Simulation summary

orthorhombic LuSi (#63), vacancy on the Si sublattice (V_{Si}) | RPBE + transition-state theory with r2SCAN vibrations (remark: the same calculation in r2SCAN missed its lab check on diffusion in compounds) | log10 of the defect diffusion coefficient along the c axis in cm²/s at 300 °C -8.8
Ti at the Σ13 (431)[-111] symmetric tilt grain boundary in bcc Mo, substituting for Mo 2.3 Å from the boundary plane, one solute atom per 1.01 nm² | r2SCAN (remark: this method missed its lab check) | dopant or impurity segregation energy, bulk Mo substitutional site as zero (negative if trapped) 0.22 eV
splitting of MgH(g) into atomic magnesium and atomic hydrogen | ωB97M-V//ωB97X-D3(BJ) (remark: not checked against measurements) | BDE(0 K) 1.15 eV
monoclinic HfO2 (P21/c), interstitial Ru, net spin 0 μB at charge 0 and 1 μB at charge -1, in a metastable form at charge 0 | HISS (remark: a lower electronic state was found; one charge is never the lowest (negative U); such barriers missed their lab check, and real ones can be far lower) | classical activation energy for electron capture at charge 0, from the CC diagram 0.02 eV | activation barrier for capture of an electron at charge 0, Marcus model 0.01 eV
hydroxylated α-Al2O3(0001), with 15.3 bridging OH per nm², surface O atom (bonded to H and 2 Al, and to Al of the adsorbate; donating 2 H bonds to O; 0.1 Å above the adsorbate-free surface's top heavy atom) beside the adsorbed product of the step O-H* + AlMe2(OiPr) → O-AlMe(OiPr)* + CH4, coverage 0.73 per nm² | r2SCAN on r2SCAN+rVV10 geometries (remark: the product may have lower forms) | Bader atomic charge q(O) in the electronic ground state -1.54 e | Q_Bader of O (final state, incl. core-hole charge) -0.99 e
wurtzite AlN with 16.7% Mg and 8.33% Ta on the cation sublattice, (0001) epitaxial film, biaxial strain of -3%, alloy modelled by one Al₃₆Mg₈Ta₄N₄₈ SQS, spatially uniform P reversal passing through hexagonal BN-like layers | r2SCAN+rVV10 (remark: this method missed its lab check; real films switch at far lower fields) | forward intrinsic coercive field (maximum-slope estimate from the switching path) 44.3 MV/cm | homogeneous-switching coercive field from the path's steepest slope, backward 42.7 MV/cm
ZnInGaO4 (R3m), interstitial Li, ordered model, charge +1 | PBEsol | shortest Li–O interatomic distance 1.97 Å | k_stretch(Li–O) for the nearest O 1.3 eV/Å² | Li–O distance (2nd to 3rd nearest O atoms) 1.99 Å | bond-stretching force constant between lithium and each of its 2nd to 3rd closest oxygen atoms 1.1 eV/Å² | lithium–zinc distance for the 3 closest zinc neighbors 2.40 Å | spring constant along the Li–Zn axis for each of the 3 nearest Zn atoms 2.8 eV/Å²
dried amorphous SiO2, with strained, exposed Si and 1.4 free OH per nm², surface Si atom (bonded to 3 O, and to C of the adsorbate; 1.4 Å below the adsorbate-free surface's top heavy atom) beside reacted HfCp2Me2 (split into C11H13Hf (on O) and CH3 (on Si)), coverage 0.69 per nm² | r2SCAN+rVV10 (remark: one small patch, and a learned potential made the glass; the surface is metastable, as it has a lower form; other products may be lower) | minimum bond distance r_min(Si–O) 1.62 Å | maximum Si–O bond length 1.68 Å | surface–adsorbate Si–C bond length 1.83 Å
4H-CSi, C-site Al (Al_{C}), 4H polytype, charge +4, Cs symmetry, atom: the defect's Al, with 3 C and 5 Si as neighbours | r2SCAN | maximum eigenvalue of the atom's 3×3 on-site Hessian block (all other atoms frozen) 21.3 eV/Å² | on-site force constant along the intermediate principal axis (all other atoms fixed) 17.9 eV/Å² | on-site IFC (softest axis, other atoms fixed) 6.84 eV/Å²
p(2×2)-O/Ir(111) (0.25 ML, fcc hollow), F atom (bonded to Ir of the surface) of reacted CF (split into CO (with O from the slab, on Ir) and F (on Ir)), surface coverage 0.98 nm⁻² | PBEsol ΔSCF on r2SCAN+rVV10 geometries (remark: its lab check passed, but had no case like this; other products may be lower) | binding energy of the F 1s photoemission line (zero at the Fermi level, calibrated using one measured line) 681.97 eV
a-InZnO (In:Zn = 1:3), Zn atom (bonded to 4 O; 3.41 Å from the defect) at an O vacancy (charge 0; the missing O was bonded to 2 In and 2 Zn; nearest metals In at 1.4 Å, Zn at 2.1 Å, In at 2.7 Å, Zn at 3.2 Å and Zn at 3.3 Å) | r2SCAN (remark: such values missed their lab check; a learned potential made the glass; includes a lasting rearrangement of the glass) | C_Q(⁶⁷Zn) -9.8 MHz | quadrupole asymmetry parameter η 0.65
Si solute at the Σ7(0001) twist GB in hcp Ru, dopant on Ru site, 2.26 dopant atoms/nm² | r2SCAN + Landauer transport (remark: this method missed its lab check on pure metals' clean boundaries; the solute changed the boundary's structure; may not be converged) | solute-induced increase in specific grain boundary resistance 0.030 fΩ m² | Sharvin-corrected specific resistance 0.657 fΩ m² | ⟨R⟩, average electron reflection probability 52.5 % | Landauer conductance per unit cross-sectional area 0.8002 ×10¹⁵ S/m²
aqueous oxidation of the Si-H bond of Si(SiH3)3-H (a cluster model of silicon) by H2O2 with F⁻, 3 more explicit waters, c(etchant) = 1 mol/L, etchant preassembled, oxidation in multiple steps | ωB97M-V/SMD//B3LYP-D4 (remark: this method missed its lab check) | ΔG‡ component at 25 °C from the electronic energy in vacuum 34.9 kJ/mol | implicit solvation term in ΔG‡ (25 °C) 52.2 kJ/mol | zero-point vibrational energy (ZPVE) contribution to the Gibbs energy of activation at 25 °C -7.3 kJ/mol | thermal enthalpy correction to ΔG‡ (excluding ZPE) at 25 °C 4.2 kJ/mol | entropic component of the activation free energy (−TΔS, 25 °C) 43.5 kJ/mol
a-GaZnO (Ga:Zn = 2:1), O atom (bonded to 2 Ga and 1 Zn; 2.46 Å from the defect) at an O vacancy (charge +2; the missing O was bonded to 3 Ga; nearest metals Ga at 2.4 Å, Ga at 2.5 Å, Ga at 2.6 Å, Ga at 2.8 Å and Zn at 3.0 Å) | r2SCAN (remark: such values missed their lab check; a learned potential made the glass; includes a lasting rearrangement of the glass) | ¹⁷O quadrupolar coupling constant C_Q 4.89 MHz | quadrupole asymmetry parameter η 0.21
a-SiO₂/a-InGaZnO₄ stack (model 2), O atom (bonded to 1 H at 0.98 Å and 1 Si at 1.66 Å with an angle of 114°; bonded to the added H; 0.5 Å into the amorphous InGaZnO4 from the interface) at an O vacancy with added H (charge +3; 0.4 Å into the amorphous InGaZnO4 from the interface) in a stack | HSE06 ΔSCF (remark: atoms' shifts narrowly missed their lab check; one small model of the interface; includes a wider rearrangement of the stack; atoms move off their sites; the passivant doesn't stay bonded at the defect) | ΔBE(O 1s) vs. the interior mean of defect-free amorphous InGaZnO₄ 3.78 eV
vacancy-compensated Zn-doped Pca2₁ Hf₀.₅Zr₀.₅O₂, Zn on 9.38% of cation sites and vacancies on 4.69% of O sites, σ = 0, Zr₁₅Hf₁₄Zn₃O₆₁ SQS (one configuration), monodomain, direction 1 = longest axis, direction 3 = +P defined from the fluorite structure | r2SCAN (remark: not checked against measurements; linear only in small strains) | 33 component of the piezoelectric strain tensor d -1.3 pm/V | 31 component of the piezoelectric strain tensor d 0.3 pm/V | 32 component of the piezoelectric strain tensor d -2.5 pm/V | 15 component of the piezoelectric strain tensor d 2.1 pm/V | 24 component of the piezoelectric strain tensor d 11.2 pm/V | effective piezoelectric coefficient d33,f of a clamped film along c -2.11 pm/V
Ti(OiPr)4 adsorbed on bare anatase TiO2(101), coverage 0.52 per nm², reacted: split into TiC9H21O3 (on O and Ti) and C3H7O (on Ti), 1 Ti-O bond opened | r2SCAN+rVV10 (remark: not checked against measurements; other products may be lower) | reactive adsorption energy relative to the gas-phase molecule (negative = exothermic) -3.11 eV
amorphous Nb2O5, one Ne atom | transition-state theory on r2SCAN on r2SCAN+rVV10 geometries (remark: not checked against measurements; a learned potential made the glass; uncertain by an order of magnitude or more; a real film may be far more permeable; in some cells the top is approximate, as no saddle converged) | log10 permeability in mol/(m s Pa) at 25 °C (dilute-gas limit, median of 5 cells) -30.1 | log10 permeability in mol/(m s Pa) at 200 °C (dilute-gas limit, median of 5 cells) -24.0 | log10 permeability in mol/(m s Pa) at 400 °C (dilute-gas limit, median of 5 cells) -20.9
aqueous conversion of [Zn(C3H4N2)(H2O)5]²⁺ (octahedral, singlet, ligand bound by 1 ring N, protonated at ring N) to [Zn(C3H4N2)(H2O)4]²⁺ (trigonal bipyramidal, singlet, ligand bound by 1 ring N, protonated at ring N), balanced by liquid water; ligand, in any protonation state: imidazole | ωB97M-V/SMD//B3LYP-D4 with 12 explicit outer waters and a learned potential's vibrations (remark: not checked against measurements; unsure by about 10 kJ/mol) | change in standard Gibbs free energy at 25 °C 4.0 kJ/mol
Si(100)-(2×1), with one H on each dimer atom, etch step (*O)2(*SiH)SiH + H2O2(g) → (*O)2SiH(OH) + *SiH(OH) (H2O2 breaking the Si-Si dimer bond; O inserted in two of its back bonds), 1.18 nm² cell | HSE06-D3(BJ)//r2SCAN+rVV10 (remark: r2SCAN+rVV10 missed its lab check on barriers; a lower path may exist; its electronic state is in doubt) | activation barrier relative to the adsorbed state 1.68 eV | energy of the TS referenced to the separated reactants 1.41 eV | Ea,rev 7.26 eV | effective barrier, defined as the largest rise from any state to a later state 1.68 eV
amorphous Ga-Zn oxide (Ga:Zn = 1:5), Zn atom (bonded to 3 O; to 4 O without the defect; 2.64 Å from the defect) at an O vacancy (charge +2; the missing O was bonded to 1 Ga and 2 Zn; nearest metals Zn at 2.3 Å, Zn at 2.6 Å, Zn at 2.7 Å, Zn at 2.7 Å and Ga at 3.1 Å) | LAK on r2SCAN geometries (remark: such values missed their lab check; a learned potential made the glass; includes a lasting rearrangement of the glass) | C_Q(⁶⁷Zn) 54.4 MHz
gaseous SiHFBrI, name: bromofluoroiodosilane | ωB97M-V//ωB97X-D3(BJ) (remark: not checked against measurements) | adiabatic electron affinity EA_ad 0.93 eV | anion VDE 2.62 eV
dissociation step MoO₂(NH)Cl₂(ad) → MoO₂Cl₂(ad) + NH(ad) on β-Mo₂N(001) with mixed Mo/N termination | harmonic transition-state theory on optB88-vdW//rev-vdW-DF2 (remark: the same calculation in rev-vdW-DF2 missed its lab check on barriers) | log10 of the forward rate coefficient in s⁻¹ at 200 °C -1.3 | log10 of the forward rate coefficient in s⁻¹ at 300 °C 1.2 | log10 of the forward rate coefficient in s⁻¹ at 400 °C 2.9 | 300 °C reverse rate constant per site at unit coverages, log10(k/s⁻¹) -10.3
amorphous In-Ga-Zn oxide (In:Ga:Zn = 1:3:2), Ga atom (neighbours O at 1.82, 1.84, 1.84 and 1.86 Å; nearest metal Zn at 2.99 Å; 4.45 Å from the defect) at an O vacancy (charge +1; the missing O was bonded to 2 Ga and 2 Zn; nearest metals Zn at 1.4 Å, Ga at 1.8 Å, Zn at 2.3 Å, Ga at 2.3 Å and Ga at 3.4 Å) | LAK on r2SCAN geometries (remark: not checked against measurements; a learned potential made the glass; the isotropic part lacks core polarization; this form is never the stable one in HSE06) | isotropic hyperfine coupling a_iso of gallium-69 47.7 MHz | ⁶⁹Ga hyperfine tensor principal component with the smallest absolute value 45.4 MHz | intermediate-magnitude principal component of the gallium-69 hyperfine interaction 45.6 MHz | largest-magnitude ⁶⁹Ga A-tensor principal component 52.3 MHz
cubic W (#229), isolated [100] wire in vacuum, 1.27 nm in diameter,, 25 atoms in one repeat length | r2SCAN | fraction of bulk bonds broken in the ideal cut (bond cutoff 3.3 Å) 22 % | fraction of undercoordinated atoms in the ideal bulk-cut structure 64 %
Pd–Hf pair (neutral atoms, isolated), energies in the center-of-mass system, classical scattering by the repulsive branch of the lowest state identified | scalar-relativistic LDA (remark: not checked against measurements) | MTCS at 100 eV 4.77 Å² | MTCS at 300 eV 3.22 Å² | MTCS at 1000 eV 1.92 Å² | MTCS at 3000 eV 1.09 Å²
reactant complex (RC) for the ligand-exchange reaction ScCl₃ + Zn(C₂H₅)₂ → Sc(C₂H₅)Cl₂ + Zn(C₂H₅)Cl in the gas phase, multiplicity = 1 | ωB97X-D3(BJ) | S − S(separated reactants) at 298 K and 1 bar -180.1 J/(mol K) | Sc–C bond length (additional bond between the reactants) 2.68 Å | Mayer bond order of the additional Sc–C bond between the two reactants 0.15 | Cl–Zn bond length (additional bond between the reactants) 2.69 Å | Mayer bond order of the additional Cl–Zn bond between the two reactants 0.20 | total Hirshfeld charge of the reactant 1 fragment -0.22 e
gas-phase dissociative electron attachment e⁻ + TiCp2Me2 → TiCp2Me + CH3⁻ | ωB97M-V//ωB97X-D3(BJ) (remark: not checked against measurements) | Eth (thermochemical, 0 K) 1.59 eV
gas-phase dissociation SiMe2(OH) → SiMe(OH) + CH3 | PBE0-D3(BJ)//ωB97X-D3(BJ) (remark: not checked against measurements) | BDE(0 K) 2.36 eV
FE Hf₀.₅Zr₀.₅O₂(111) (Pca2_1) between (111)-oriented rhodium plates with no voltage across them, 6 cation layers thick, ordered alloy, fcc Rh strained to match the film, abrupt interfaces, single domain, polarization relative to cubic fluorite | RPBE on r2SCAN+rVV10 geometries (remark: the same calculation in HSE06 missed its lab check) | n-type Schottky barrier with polarisation pointing away from the interface 1.85 eV | electron barrier height for polarization directed toward the interface 1.94 eV | Schottky barrier for holes ΦBp (P away from the contact) 2.28 eV | p-type Schottky barrier with polarisation pointing towards the interface 2.19 eV
reaction RhF₆* + Al* → RhF₅* + AlF* on the Rh(111) surface | harmonic transition-state theory on optB88-vdW//rev-vdW-DF2 (remark: the same calculation in rev-vdW-DF2 missed its lab check on barriers; the barrier may be too low, as DFT didn't follow the whole path) | 300 °C reverse rate constant per site at unit coverages, log10(k/s⁻¹) -17.5
He–Ne pair (neutral atoms, isolated), lowest electronic state found, relative to the separated-atom limit | scalar-relativistic CCSD(T) (remark: the same calculation in r2SCAN missed its lab check on noble gases' repulsion below 80 eV) | interatomic potential at 1.2 Å 4.497 eV | interatomic potential at 1.3 Å 2.927 eV | interatomic potential at 1.4 Å 1.896 eV | interatomic potential at 1.5 Å 1.222 eV | interatomic potential at 1.6 Å 0.784 eV | interatomic potential at 1.8 Å 0.317 eV